Simulation summary

r2SCAN+rVV10 predicts that a vacuum-separated Hf<sub>0.5</sub>Zr<sub>0.5</sub>O<sub>2</sub> (111) slab containing 6 cation layers and constructed from the monoclinic structure (space group P21/c) (Hf and Zr in alternate planes, bare, doped with 2 La for Hf and 1 O vacancy per 49 Å² cell, dopants in the outermost cation layer) (remark: not checked against measurements) has a solution energy (taking up hexagonal La2O3 and giving off monoclinic HfO2) of -0.791 eV per La and a change on doping in the vacuum-level step (face near the dopants minus far face) of -0.59 eV. r2SCAN on r2SCAN+rVV10 geometries predicts that a substrate-free ZrO<sub>2</sub> film with a thickness of 6 cation layers, cut parallel to the (001) plane of the polar Pca21 crystal (polar axis c, 1×2 cell, with 2 × (OH⁻ added on the positive face and H⁺ added on the negative face), doped with 1 La for Zr and 1 F for O per 53 Å² cell, dopants in the outermost cation layer at the polarization's negative face) (remark: not checked against measurements) has a solution energy (taking up hexagonal La2O3 and HF and giving off monoclinic ZrO2 and H2O) of -2.593 eV per La.